a free-standing (110) film of 8 cation layers cut from monoclinic (P21/c) Hf0.5Zr0.5O2, Hf and Zr in alternate planes, with 1 HCl taken up on each face per 38 Å² cell by PBEsol on r2SCAN+rVV10 geometries (remark: not checked against measurements) => E_surf (mean of both faces, relative to the crystal and free HCl at 0 K) 0.54 J/m2, energy with respect to the bulk monoclinic (P21/c) phase and isolated HCl at 0 K 160.4 meV per cation, E(parent bulk) − E(monoclinic P21/c bulk) 0.1 meV per cation, adsorption energy per HCl relative to the bare film (negative if favorable) -2.176 eV